Simulation summary

At the LAK on r2SCAN geometries level, an In atom (bonded to 6 O; 3.95 Å from the defect) at an O vacancy (charge 0; the missing O was bonded to 1 In, 1 Ga and 2 Zn; nearest metals In at 1.7 Å, Ga at 1.7 Å, Zn at 2.4 Å, Zn at 2.8 Å and In at 3.6 Å) in amorphous InGaZnO4 (remark: such values missed their lab check, which had only other elements; a learned potential made the glass) shows a C_Q(¹¹⁵In) of 144 MHz.